Formula; Symmetry; System; Functional; Result
monoclinic HfZr2VSe8 (hafnium zirconium vanadium selenide); C2/m, monoclinic; sheet, 1 layer; PBE+D3(BJ); "mean distance to the nearest neighbour 2.599 Å; height between the outermost atoms 3.273 Å; lattice constant a 6.298 Å; lattice constant b 7.291 Å"
rock-salt gallium nitride; Fm-3m, cubic; (001) surface, 8.4 Å film; PBEsol; "mean distance to the nearest neighbour 2.087 Å; distance between the film's outermost nuclei 6.351 Å; shortest distance between two atoms 2.067 Å"
orthorhombic La-Pt-Au compound La2PtAu; Amm2, orthorhombic; (010) surface, 3.9 Å film; PBEsol; "mean distance to the nearest neighbour 2.849 Å; distance between the film's outermost nuclei 2.819 Å; shortest distance between two atoms 2.823 Å"
zinc-blende cadmium sulfide; F-43m, cubic; (110) surface, 10.5 Å film; PBE; "mean distance to the nearest neighbour 2.515 Å; distance between the film's outermost nuclei 8.653 Å; shortest distance between two atoms 2.475 Å"
WMo3; C2/m; (100) surface, 13.3 Å film; r²SCAN; "mean distance to the nearest neighbour 2.678 Å; distance between the film's outermost nuclei 11.03 Å; shortest distance between two atoms 2.635 Å"
BeZnSnGeP4; I-4; (100) surface, 13.5 Å film; PBEsol; "mean distance to the nearest neighbour 2.252 Å; distance between the film's outermost nuclei 12.89 Å; shortest distance between two atoms 2.111 Å"
tetragonal Ir-Co-Ga compound IrCo2Ga3; P4/mmm, tetragonal; (110) surface, 8.3 Å film; PBEsol; "mean distance to the nearest neighbour 2.446 Å; distance between the film's outermost nuclei 6.606 Å; shortest distance between two atoms 2.364 Å"
monoclinic W3Mo2Si10 (tungsten molybdenum silicide); C2/m, monoclinic; (100) surface, 8.3 Å film; PBEsol; "mean distance to the nearest neighbour 2.553 Å; distance between the film's outermost nuclei 7.896 Å; shortest distance between two atoms 2.514 Å"
rhombohedral bismuth; R-3m, rhombohedral; (11-20) surface, 9.2 Å film; PBE; "mean distance to the nearest neighbour 3.066 Å; distance between the film's outermost nuclei 6.720 Å; shortest distance between two atoms 3.066 Å"
MgTiO3; C2/m; (001) surface, 5.9 Å film; PBE; "mean distance to the nearest neighbour 1.907 Å; distance between the film's outermost nuclei 4.392 Å; shortest distance between two atoms 1.890 Å"
zinc-blende GaSb; F-43m; (110) surface, 13.2 Å film; PBE; "mean distance to the nearest neighbour 2.678 Å; distance between the film's outermost nuclei 11.53 Å; shortest distance between two atoms 2.661 Å"
rhombohedral Si3C; R3m, rhombohedral; (11-20) surface, 6.6 Å film; PBEsol; "mean distance to the nearest neighbour 1.982 Å; distance between the film's outermost nuclei 6.431 Å; shortest distance between two atoms 1.825 Å"
tetragonal VIr; -; (110) surface, 7.7 Å film; PBEsol; "mean distance to the nearest neighbour 2.594 Å; distance between the film's outermost nuclei 5.650 Å; shortest distance between two atoms 2.579 Å"
rhombohedral Cd-Al compound CdAl4; R-3m, rhombohedral; (10-11) surface, 10.0 Å film; PBEsol; "mean distance to the nearest neighbour 2.751 Å; distance between the film's outermost nuclei 8.367 Å; shortest distance between two atoms 2.704 Å"
orthorhombic calcium selenite; Pnma, orthorhombic; (110) surface, 7.8 Å film; PBE; "mean distance to the nearest neighbour 1.835 Å; distance between the film's outermost nuclei 7.389 Å; shortest distance between two atoms 1.691 Å"
Al4TeSeS2; -; sheet; r²SCAN; "mean distance to the nearest neighbour 2.414 Å; height between the outermost atoms 4.980 Å; lattice constant a 3.753 Å; lattice constant b 6.471 Å; mean distance from Al to its 4 nearest neighbours 2.476 Å"
monoclinic CsRbGa2S4 (cesium rubidium gallium sulfide); C2, monoclinic; (100) surface, 7.1 Å film; PBE; "mean distance to the nearest neighbour 2.577 Å; distance between the film's outermost nuclei 4.376 Å; shortest distance between two atoms 2.303 Å"
Sc4YN5; C2/m; (100) surface, 4.7 Å film; r²SCAN; "mean distance to the nearest neighbour 2.023 Å; distance between the film's outermost nuclei 3.231 Å; shortest distance between two atoms 1.984 Å"
tetragonal GaAlN2 (gallium aluminum nitride); P4/mmm, tetragonal; (110) surface, 4.1 Å film; PBEsol; "mean distance to the nearest neighbour 2.033 Å; distance between the film's outermost nuclei 2.202 Å; shortest distance between two atoms 1.994 Å"
rock-salt scandium nitride; Fm-3m, cubic; (001) surface, 11.3 Å film; PBE; "mean distance to the nearest neighbour 2.209 Å; distance between the film's outermost nuclei 8.936 Å; shortest distance between two atoms 2.185 Å"
monoclinic HfTaSe4 (hafnium tantalum selenide); P2/m, monoclinic; sheet, 3 layers; PBE+D3(BJ); "mean distance to the nearest neighbour 2.615 Å; height between the outermost atoms 15.48 Å; mean spacing of the layers 6.095 Å"
tetragonal Ta-Al compound TaAl; P4/mmm, tetragonal; (110) surface, 11.9 Å film; PBEsol; "mean distance to the nearest neighbour 2.783 Å; distance between the film's outermost nuclei 9.973 Å; shortest distance between two atoms 2.739 Å"
tetragonal Ti-In compound TiIn; P4/mmm, tetragonal; (110) surface, 10.5 Å film; PBEsol; "mean distance to the nearest neighbour 2.901 Å; distance between the film's outermost nuclei 8.660 Å; shortest distance between two atoms 2.850 Å"
V2AlC MAX phase; P63/mmc; (10-10) surface, 10.1 Å film; PBE; "mean distance to the nearest neighbour 2.168 Å; distance between the film's outermost nuclei 9.107 Å; shortest distance between two atoms 1.951 Å"